We ran GGA-PBEsol on Cd$_5$HgS$_5$Se (P3m1) and found that its G$_{VRH}$ is 16.56 GPa, its aggregate Young's modulus Y (VRH) is 45.44 GPa, its single-crystal elastic constant C11 is 82.43 GPa, its single-crystal elastic constant C12 is 50.42 GPa and its single-crystal elastic constant C13 is 43.64 GPa. We ran SevenNet-0 (machine-learned potential) on intermetallic SrCaMgGa (F$\bar{4}$3m) and found that its G$_{VRH}$ is 6.33 GPa, its aggregate Young's modulus Y (VRH) is 17.59 GPa, its single-crystal elastic constant C11 is 36.26 GPa, its single-crystal elastic constant C12 is 21.85 GPa, its single-crystal elastic constant C44 is 5.80 GPa and its VRH Poisson's ratio is 0.390. We ran HSE06 on Li2ZrP2 (P-3m1) and found that its G$_{VRH}$ is 54.60 GPa, its aggregate Young's modulus Y (VRH) is 130.4 GPa, its single-crystal elastic constant C11 is 155.9 GPa, its single-crystal elastic constant C12 is 38.61 GPa, its single-crystal elastic constant C13 is 34.27 GPa and its single-crystal elastic constant C33 is 119.1 GPa. When intermetallic Ca$_3$Mg$_2$Al (P4/mmm) is calculated with PET-MAD-S 1.6 (machine-learned potential), the G$_{VRH}$ is 17.60 GPa, the aggregate Young's modulus Y (VRH) is 43.81 GPa, the single-crystal elastic constant C11 is 39.58 GPa, the single-crystal elastic constant C12 is 20.55 GPa, the single-crystal elastic constant C13 is 25.14 GPa and the single-crystal elastic constant C33 is 36.52 GPa.